DFT results

Calculations on B on Hf's site in monoclinic HfO2 (P21/c) (charge 0, spin 1/2, about C1 symmetry, nucleus: Hf with 7 O at 2.02 to 2.35 Å, 2.11 Å from the atom with the most spin) with PBEsol on HSE06 geometries (remark: the isotropic part lacks core polarization) yield an isotropic hyperfine coupling constant of ¹⁷⁷Hf of -23.7 MHz and a ¹⁷⁷Hf anisotropic hyperfine parameter b (A∥ = a + 2b) of 1.95 MHz.